Computed values

Within r2SCAN+rVV10 with HSE06 band edges, ScNiBi(110) [F-43m] covered by CuAlSe2(110) [I-42d] is found to have a valence band discontinuity ΔE_v (positive if higher in CuAlSe2) of -1.26 eV and a conduction band discontinuity ΔE_c (positive if higher in CuAlSe2) of 0.84 eV.

Within r2SCAN+rVV10, a LaRh(010) [Cmcm]/ScPt3(100) [Pm-3m] junction is found to have a separation work of 3.39 J m⁻², a smallest cross-interface atomic separation of 2.98 Å and a contact potential difference V_CPD of -2.42 eV.